Calculations on orthorhombic Co3Pt2PdNi2 (space group Pmmm) with optB88-vdW yield a density of states within about 0.2 eV of the Fermi level of 1.225 states/eV per atom, a spin polarisation near the Fermi level of -66.45 % and a largest spin moment on one atom of 1.775 μB.

Calculations on monoclinic Rb2SnSeTe (space group P2_1/m) with PET-OMat-S (machine-learned potential) (remark: without LO-TO splitting) yield a highest zone-center phonon of 204 cm-1.

Calculations on rhombohedral TiAlCu3 (space group R-3m) (R-3m site ordering, fraction of unlike pairs = 57%) with BEEF-vdW (remark: doubtful: it includes the strain energy of another functional's geometry) yield a formation energy of -0.13 eV/atom.

Calculations on ZrS2 (space group P63mc) with HSEsol yield a calculated band gap of 1.68 eV. In the lab, ZrS2 (phase not stated) shows a band gap of 1.7 eV (bulk).

Calculations on orthorhombic Hf3TaSiGe (space group Aem2) with HSE03+SOC yield a calculated band gap of 0.00 eV.

With GGA-PBEsol, we obtain for monoclinic Hg2Cd2S3Te (space group Cm) a reflectance at 589 nm of 27.98 %, a refractive index at 589 nm of 3.067, an extinction coefficient at 589 nm of 0.703, a refractive index at 193 nm of 2.028 and an extinction coefficient at 193 nm of 1.754.

Calculations on monoclinic C14H14I6Sn (space group Cc) (3 GPa) with r²SCAN yield an electron effective mass of 0.28 m_e.

Calculations on AgHgAl2O4 (space group P-6m2) (on the lattice of AgAuAl2O4) with HSE06 yield a calculated band gap of 0.00 eV.

Calculations on Hf2TiCrN4 (space group Pmm2) (-1.6% biaxial strain in the (100) plane) with SevenNet-l3i5 (machine-learned potential) yield a volume of 10.5 Å³/atom.

With MS-PBEl, we obtain for tetragonal Au2SnSb (space group P4/mmm) (uniaxial strain ∥ [110]: +0.8%) a volume of 22.8 Å³/atom.

With r²SCAN, we obtain for Sr2CdZnO2Se2 (space group P3m1) a formation energy of -1.93 eV/atom.

With r²SCAN, we obtain for tetragonal Ir5GaAl4 (space group P4/mmm) (at the lattice parameters of Co5GaAl4) a bulk modulus of 526 GPa.

With GGA-PBEsol, we obtain for Cd5Zn2STe6 (space group Cm) a hole mass (harmonic mean over directions) of 0.154 m_e.

Calculations on GaB2N2As (space group Fmm2) with r²SCAN+rVV10 yield a formation energy of -0.41 eV/atom.

With mTASK, we obtain for Ta2Pt2S6TeSe (space group Cm) a density of states within about 0.4 eV of the Fermi level of 0.292 states/eV per atom.

Calculations on La2NiGa10 (space group I4/mmm) (+3% biaxial strain in the (100) plane) with PET-OMAD-S (machine-learned potential) yield a volume of 19.1 Å³/atom.

Calculations on triclinic C6H4F4Cl2N2 (space group P-1) with HSE06+D3 yield a calculated smallest direct gap of 4.707 eV.

Calculations on orthorhombic Mn5Pt (space group Cmmm) (strained +3.38% in shear between [001] and [100]) with HSE06 yield a magnetic moment of 0.00 μB/atom.

Calculations on tetragonal P3Cl14Br (space group I4/m) (uniaxial strain ∥ [110]: -3%) with GGA-PBEsol yield an electron effective mass of 0.56 m_e.

With revTPSS, we obtain for trigonal Mo2VSe2Te4 (space group P3m1) a largest spin moment on one atom of 1.074 μB.

Calculations on tetragonal Sc6In2CN (space group P4/mmm) with HSE06 (remark: doubtful: it includes the strain energy of another functional's geometry) yield a formation energy of -1.04 eV/atom.

Calculations on monoclinic KCl2 (space group C2/m) with HSE06+D3(BJ) yield a calculated smallest direct gap of 3.856 eV.

With GGA-PBEsol, we obtain for Ti2FeIr2PdTl2 (space group P-4m2) (on the lattice of Ti2FeIr2PdAl2) a mean distance to the nearest neighbour of 2.590 Å and a mean distance from the Tl site to its 14 nearest neighbours of 2.788 Å.

With MS0, we obtain for HfCuSi2 (space group P4/nmm) a formation energy of -0.35 eV/atom.

With HSE06, we obtain for monoclinic Ba2GeSe2S2 (space group P2_1/m) a calculated smallest direct gap of 2.909 eV.

Calculations on trigonal BaErP2O8 (space group P-3m1) with MACE-MPA-0 (machine-learned potential) (remark: without LO-TO splitting) yield a highest zone-center phonon of 957 cm-1.

With GGA-PBEsol, we obtain for tetragonal FeAg7 (space group I4/mmm) a magnetic moment of 0.00 μB/atom.

Calculations on rhombohedral SrLa2SnO6 (space group R-3) with WC yield a hole mass (harmonic mean over directions) of 1.229 m_e, a shear modulus (Hill average) of 47.97 GPa, a Young's modulus (Hill average) of 123.3 GPa, an elastic constant C11 of 210.7 GPa and an elastic constant C12 of 94.12 GPa.

With LDA, we obtain for cubic Mn3Ga (space group Fm-3m) (+1% (111) biaxial strain) a volume of 11.3 Å³/atom.

Calculations on rhombohedral ScTlSe2 (space group R-3m) with r²SCAN yield a calculated band gap of 0.92 eV.

Calculations on orthorhombic BaSr3O8 (space group Pmm2) with evGW0@r²SCAN yield an onset of strong absorption (10 per μm) of 7.221 eV, a reflectance at 589 nm of 5.257 %, a refractive index at 589 nm of 1.595, an extinction coefficient at 589 nm of 0.000, a refractive index at 193 nm of 1.792 and an extinction coefficient at 193 nm of 0.125.

Calculations on cubic Li2CdSi (space group Fm-3m) with SevenNet-0 (machine-learned potential) yield a formation energy of -0.14 eV/atom.